Simulation summary

Task: estimate the r²SCAN result for tetragonal RuCaSb (P4/nmm).
Answer: bulk modulus K 74 GPa

Task: estimate the r²SCAN result for CaFe2O4-type La2BaO4.
Answer: bulk modulus K 88 GPa

Task: estimate the r²SCAN result for monoclinic Hf2S3 (Cc).
Answer: bulk modulus K 89 GPa

Q: What does r²SCAN give for tetragonal YInAs2O8 (I-4m2)?
A: The bulk modulus K is 142 GPa.

Q: What does r²SCAN give for hexagonal Rh6CaAs4 (P-6m2)?
A: The bulk modulus K is 186 GPa.

Q: What does r²SCAN give for Cu2SiS3 (Imm2)?
A: The bulk modulus K is 89 GPa.

Q: What does r²SCAN give for cubic InRuNiSc (F-43m)?
A: The bulk modulus K is 151 GPa.

Q: What does r²SCAN give for PbPdSi(P2O7)2 (P21/m)?
A: The bulk modulus K is 66 GPa.

Q: What does r²SCAN give for Na2Ca3Si6O16 (P-1)?
A: The bulk modulus K is 73 GPa.

Q: What does r2SCAN+rVV10 give for tetragonal BiSr8Sb5 (I-4)?
A: The bulk modulus K is 36 GPa.

Q: What does r²SCAN give for tetragonal Pd5Zr4Mg (P4/mmm)?
A: The bulk modulus K is 124 GPa.

Task: estimate the r²SCAN result for Na2Zn(SO4)2·4H2O (P21/c).
Answer: bulk modulus K 39 GPa

Task: estimate the r2SCAN+rVV10 result for tetragonal AlIn2F5 (I4mm).
Answer: bulk modulus K 16 GPa

Task: estimate the r²SCAN result for hexagonal IrMg2Ge (P6_3/mmc).
Answer: bulk modulus K 112 GPa

Task: estimate the r²SCAN result for rhombohedral Ag6ClF7 (R3).
Answer: bulk modulus K 56 GPa

Task: estimate the r2SCAN+U result for pseudobrookite-type cobalt dititanate.
Answer: bulk modulus K 188 GPa

Task: estimate the r²SCAN result for MgTaCoIr (F-43m).
Answer: bulk modulus K 198 GPa

Q: What does r²SCAN give for tetragonal GaRu2Sc (P4/mmm)?
A: The bulk modulus K is 184 GPa.

Q: What does r²SCAN give for tetragonal BeCaPF (P4/nmm)?
A: The bulk modulus K is 80 GPa.

Q: What does r²SCAN give for cubic AlZnNiTi (F-43m)?
A: The bulk modulus K is 150 GPa.

Task: estimate the r²SCAN result for tetragonal Ga2Ba5As (I4/mcm).
Answer: bulk modulus K 24 GPa

Task: estimate the r²SCAN result for tetragonal SnRh4FeMg2 (P4/mmm).
Answer: bulk modulus K 170 GPa

Q: What does r²SCAN give for monoclinic CaSO3 (calcium sulfite) (P2_1/m)?
A: The bulk modulus K is 72 GPa.

Q: What does r²SCAN give for BaGaO(BO3) (Pccn)?
A: The bulk modulus K is 68 GPa.

Task: estimate the r²SCAN result for monoclinic Pt3Y2 (C2/m).
Answer: bulk modulus K 132 GPa

Task: estimate the r2SCAN+rVV10 result for monoclinic AlPSe (P2_1/m).
Answer: bulk modulus K 22 GPa

Task: estimate the r2SCAN+rVV10 result for triclinic CoOs(NH3)6(SCN)6 (P-1).
Answer: bulk modulus K 22 GPa

Task: estimate the r²SCAN result for tetragonal Sn4Pd3MgCa2 (P-4m2).
Answer: bulk modulus K 73 GPa

Task: estimate the r²SCAN result for hexagonal Ta4NiS8 (P6_3/mmc).
Answer: bulk modulus K 84 GPa

Q: What does r²SCAN give for EuCrO4 (I41/amd)?
A: The bulk modulus K is 91 GPa.

Task: estimate the r²SCAN result for orthorhombic Cu2SnS3 (dicopper tin trisulfide) (Imm2).
Answer: bulk modulus K 74 GPa

Task: estimate the r²SCAN result for tetragonal ordered HfPtCuIn0.5Al0.5 (P-4m2).
Answer: bulk modulus K 168 GPa